Simulation summary

[DFT-r2SCAN] FrRb2PdF5 (P4/mbm, tetragonal): ΔH_f = -2.49 eV atom⁻¹
[DFT-r2SCAN] MnNbVSe4 (Cm, monoclinic): ΔH_f = -0.96 eV atom⁻¹
[DFT-r2SCAN] K2RuW3O12 (R-3m, rhombohedral): ΔH_f = -2.11 eV atom⁻¹
[r2SCAN+rVV10] AlTeS3 (P2_1/c, monoclinic): ΔH_f = -0.56 eV atom⁻¹
[DFT-r2SCAN] Li3Np2PuSe6 (C2/m): ΔH_f = -1.76 eV atom⁻¹
[DFT-r2SCAN] SrMg4Sn2 (P42/mnm): ΔH_f = -0.38 eV atom⁻¹
[DFT-r2SCAN] Ir2ZnIn (Fm-3m): ΔH_f = -0.17 eV atom⁻¹
[DFT-r2SCAN] CaPdO3 (Pnma, orthorhombic): ΔH_f = -1.65 eV atom⁻¹
[DFT-r2SCAN] holmium hydride oxide (F-43m, cubic): ΔH_f = -2.55 eV atom⁻¹
[r2SCAN+rVV10] Cs4(SH)2Se (I4/mmm): ΔH_f = -1.06 eV atom⁻¹
[DFT-r2SCAN] Ti3CuZn12 (P4/mmm, tetragonal): ΔH_f = -0.18 eV atom⁻¹
[r2SCAN+rVV10] TlInPaBr6 (P-31c, trigonal): ΔH_f = -1.30 eV atom⁻¹